First-principles data

| Compound | Space group | Case | Theory | Remark | Result |
|---|---|---|---|---|---|
| Ba3Ga2N4 | Pnna | conduction electrons | HSE06+SOC | - | thermoelectric power (TEP) at 600 K with doping of 1e+18 per cubic centimetre -463 uV/K; thermoelectric power (TEP) at 600 K with doping of 1e+19 per cubic centimetre -269 uV/K; thermoelectric power (TEP) at 600 K with doping of 1e+20 per cubic centimetre -107 uV/K |
| Cu3NbTe2Se2 | Cmm2 | - | r2SCAN and r2SCAN+rVV10 | signs depend on the cell's orientation | ionic contribution to the Pockels coefficient r51 0.12 pm/V; ionic contribution to the Pockels coefficient r13 0.44 pm/V; ionic contribution to the Pockels coefficient r33 -0.29 pm/V; ionic contribution to the Pockels coefficient r23 -0.14 pm/V; ionic contribution to the Pockels coefficient r42 -0.31 pm/V |
| K6CdTe4 | P63mc | - | r2SCAN+rVV10 and r2SCAN | - | Frohlich constant for electrons 1.72; conduction-band polaron binding energy 31 meV; polaron mass for electrons 0.42 mₑ; Frohlich coupling strength for holes 3.22; hole polaron stabilization energy 60 meV; mean energy of the longitudinal polar phonons 18 meV |
| TaFeP | Pnma | - | r2SCAN+SOC | The undoped crystal's own electrons and holes change the coefficient by 10 μV/K or more up to 10²¹ per cm³ at 300 K, up to 10²¹ at 600 K and up to 10²¹ at 900 K, and the second set's often at heavier doping and lower temperature too. Those values, of which some even have their sign reversed, hang on the overlap, and on giving electrons and holes the same relaxation time. r2SCAN can close a real gap. HSE06 gives these bands no gap | intrinsic a-axis conductivity per unit relaxation time (σa/τ) at T = 300 K 50 ×10¹⁸ per Ω m s; intrinsic a-axis conductivity per unit relaxation time (σa/τ) at T = 600 K 49 ×10¹⁸ per Ω m s; intrinsic a-axis conductivity per unit relaxation time (σa/τ) at T = 900 K 48 ×10¹⁸ per Ω m s; conductivity-to-relaxation-time ratio (undoped, b direction, 300 K) 84 ×10¹⁸ per Ω m s; conductivity-to-relaxation-time ratio (undoped, b direction, 600 K) 85 ×10¹⁸ per Ω m s; conductivity-to-relaxation-time ratio (undoped, b direction, 900 K) 89 ×10¹⁸ per Ω m s |